Calculations on Mo4Se5Te3 (P3m1) with optB86b-vdW yield a volume of 22 Å³/atom.

With BEEF-vdW, we obtain for NiPtAl2 (P4/mmm) a volume of 14 Å³/atom.

With MACE-MPA-0 (machine-learned potential), we obtain for low-temperature orthorhombic NaCN (Pmmn) a volume of 16 Å³/atom.

With SevenNet-l3i5 (machine-learned potential), we obtain for BaLaCuS3 (Cmcm) a bulk modulus of 49 GPa.